Simulation summary

reaction Ir(C2H4)2(Cp)* + O* → Ir(cyclo[CCHCHCHCH])(C2H4)2* + OH* on Ir(111) by harmonic transition-state theory on optB88-vdW//rev-vdW-DF2 (remark: the same calculation in rev-vdW-DF2 missed its lab check on barriers; an adsorbate's ring lies on the surface, and has nearly left its metal; a lower path, on which other bonds change too, may exist) -> log10 of the reverse rate coefficient in s⁻¹ per surface site at 300 °C, for unit coverages of the reacting species -11.7
O₃(ads) → O₂(ads) + O(ads) on MeCp-covered Ru(0001) (1.9 MeCp/nm²), 1.59 nm² cell by harmonic transition-state theory on r2SCAN+rVV10//rev-vdW-DF2 (remark: the same calculation in rev-vdW-DF2 missed its lab check on clean surfaces' barriers; an adsorbed state may be short-lived; no saddle, as the path falls straight to the products; may be too fast, as any rise to the separated fragments isn't counted; a reactant or product has no intact minimum) -> log10 of the reverse rate coefficient in s⁻¹ per surface site at 300 °C, for unit coverages of the reacting species -12.5
MoO₂I₂* + Al* -> MoO₂I* + AlI* on Mo (111) by harmonic transition-state theory on RPBE//rev-vdW-DF2 (remark: a pose with a barely broken bond is lower; the barrier may be far too high, as the path may not begin at the reactant's lowest pose) -> log10 of the reverse rate coefficient in s⁻¹ per surface site at 300 °C, for unit coverages of the reacting species 7.0
reaction MoCp2* → Mo(Cp)* + (Cp)* on Si-terminated hexagonal MoSi2(10-11) by harmonic transition-state theory on r2SCAN+rVV10//rev-vdW-DF2 (remark: the same calculation in rev-vdW-DF2 missed its lab check on barriers) -> log10 of the reverse rate coefficient in s⁻¹ per surface site at 300 °C, for unit coverages of the reacting species 1.5